{"formula": "Co3IrRh2", "sg": "Cm", "xc": "PET-OMat-S (machine-learned potential)", "atomic volume [A^3/atom]": 13}
{"formula": "CaBaO4", "sg": "P21/c", "xc": "MACE-MPA-0+D3(BJ) (machine-learned potential)", "formation energy [eV/atom]": -2.1}